Computed values

1. monoclinic MnRuIr4 in No. 10: PET-OMat-S (machine-learned potential) volume 14.1 Å³/atom
2. Mn2CoGe in P4/mmm, neutral N interstitial, 32-atom cell: HSE06 net spin moment of the cell 69.28 μB, largest spin moment on one atom 3.641 μB
3. monoclinic Ga2Al4N3P3 in No. 8, Cd at the Ga position (Cd_Ga) (4-fold site), 1-in-4 replacement: PBEsol (remark: doubtful) substitution energy 1.49 eV
4. hexagonal Ti6PtGe2 in No. 189, neutral Ge vacancy (V_Ge), cell size N_atoms = 27: BEEF-vdW density of states within about 0.4 eV of the Fermi level 1.172 states/eV per atom
5. Ba2CoN2, (001) film, thickness t ≈ 13 Å (ordered-cell indices), P substitution at the outermost N sites: PBEsol+SOC density of states within about 0.2 eV of the Fermi level 0.790 states/eV per atom, largest spin moment on one atom 1.445 μB, largest orbital moment on one atom, in size 0.165 μB
6. orthorhombic La2RuFeSi4 in No. 38: r2SCAN volume 18.7 Å³/atom
7. ScZnGaAl in Pmmm, neutral C interstitial, 32-atom cell, from the pure elements: r2SCAN defect formation energy 0.85 eV
8. n = 2 Ruddlesden–Popper Sr3Ti2O7, Hf at the Sr position (Hf_Sr) (9-fold site), dopant: Hf, 16.7%: r2SCAN+D3(BJ) (remark: doubtful: the moment doesn't fit the electron count, so bands are partly filled on this k-mesh) theoretical widest gap near the Fermi level 2.816 eV, theoretical gap between filled and empty levels 0.000 eV; vs experiment: undoped Sr3Ti2O7 (layered perovskite, I4/mmm): band gap = 3.2 eV
9. rhombohedral Mg4PdAg2Sn in No. 166, neutral Sn on the Mg site (Sn_Mg) (14-fold site), relative to the pure elements, supercell of 32 atoms: SG4 (remark: doubtful: it includes the strain energy of another functional's geometry) defect formation energy 0.25 eV
10. tetragonal IrCuZnGa in No. 119, (100) face, t_film = 3.8 Å: HSE12 (remark: doubtful: it includes the strain energy of another functional's geometry) surface energy 1.30 J/m2
11. monoclinic NaH2S2O4 in No. 5, As at the S position (As_S) (2-fold site), 1-in-8 replacement: PBEsol net spin moment of the cell 1 μB, largest spin moment on one atom 0.350 μB
12. Nb3Au in Pm-3n: optB88-vdW density of states within about 0.4 eV of the Fermi level 1.192 states/eV per atom
13. trigonal W2MoSiC4 in No. 156, neutral C vacancy (V_C) (next to 3 Mo and 1 W), cell size N_atoms = 32: r2SCAN mean outward shift of the defect site's first shell of neighbours -0.269 Å, largest shift of a host atom 0.301 Å
14. cubic Pt7Sn in No. 225, Zn at the Sn position (Zn_Sn), 1-in-4 replacement: r2SCAN density of states within about 0.4 eV of the Fermi level 0.964 states/eV per atom
15. cubic BaSi2 in No. 212, (001) face, t_film = 15.0 Å: r2SCAN+SOC (remark: doubtful: it includes the strain energy of another functional's geometry) surface energy 0.79 J/m2
16. monoclinic Nb3C2 in No. 12: HSE06 density of states within about 0.4 eV of the Fermi level 0.318 states/eV per atom
17. YScGa2N4 in P2/m, neutral N vacancy (next to 3 Ga, 1 Sc and 2 Y), 32-atom cell: PBEsol (remark: doubtful: the moment doesn't fit the electron count, so bands are partly filled on this k-mesh) net spin moment of the cell 0.688 μB, largest spin moment on one atom 0.067 μB
18. orthorhombic K4Pd2H6BrCl in No. 44: TM (remark: doubtful) hole mass (harmonic mean over directions) 1.065 m_e
19. wurtzite MgTe: B3LYP theoretical widest gap near the Fermi level 3.804 eV, theoretical gap between filled and empty levels 3.804 eV; vs experiment: band gap = 3.49 eV (β, wurtzite, direct)
20. rhombohedral Sc6ReO12 in No. 148, neutral O vacancy (V_O) (3-fold site), cell size N_atoms = 38: rMS-RPBEl net spin moment of the cell 4 μB, largest spin moment on one atom 1.588 μB
21. LaTlSeTe in R3m: PBEsol mean electron mass 0.92 m_e
22. trigonal BaLaZn2Si2 in No. 164: r2SCAN density of states within about 0.4 eV of the Fermi level 0.476 states/eV per atom
23. Sn5Te7 in P-3m1: HSE06 density of states within about 0.4 eV of the Fermi level 0.443 states/eV per atom
24. orthorhombic Co2InAg3Cu4 in No. 38: TM net moment 0.31 μB/atom